DFT results

Within r2SCAN+U+rVV10, Cs2TlCrBr6 [Fm-3m] is found to have a net spin moment of 0.0 μB/atom.
C11H11NO5Zn [P-1] was studied in r2SCAN+rVV10, where its compression modulus equals 17 GPa.
MoPdPt14 [P4/mmm] was studied in DFT-r2SCAN, where its interband contribution to ε2 at 0.5 eV equals 220, its interband contribution to ε2 at 0.75 eV equals 114, its interband contribution to ε2 at 1 eV equals 92, its interband contribution to ε2 at 1.25 eV equals 61, its interband contribution to ε2 at 1.5 eV equals 46 and its interband contribution to ε2 at 2 eV equals 25.
Within r2SCAN+rVV10, C6H5NO5S [P-1] is found to have a compression modulus of 22 GPa.
the thallium strontium bromide Tl2Sr3Br8 [C2/m] was studied in r2SCAN+rVV10, where its electron effective mass along the b axis equals 0.43 m0, its electron mass 10° off the ab-plane normal equals 0.48 m0 and its electron effective mass at 10° from the a axis equals 0.88 m0.
Within DFT-r2SCAN, the calcium nickel arsenide CaNiAs2 [I-4m2] is found to have an average net Bader charge per Ca atom of 1.41 e, an average net Bader charge per Ni atom of -0.12 e and an average net Bader charge per As atom of -0.64 e.
the Cr-Mn-Ru-Sn compound CrMnRuSn [F-43m] was studied in DFT-r2SCAN, where its Cr–Mn nearest-neighbor distance equals 2.72 angstrom, its Cr–Sn nearest-neighbor distance equals 2.72 angstrom and its Mn–Ru nearest-neighbor distance equals 2.72 angstrom.
the Ni-Au-Ga compound Ni2AuGa2 [P4/mbm] was studied in DFT-r2SCAN, where its plasma frequency equals 4.60 eV, its Fermi-surface rms average of vF equals 5.20 ×10⁵ m/s, its ρλ equals 13.3 ×10⁻¹⁶ Ω m², its smallest principal plasma frequency equals 4.17 eV, its maximum plasma energy ħω_p equals 5.36 eV and its best-axis ρλ equals 9.21 ×10⁻¹⁶ Ω m².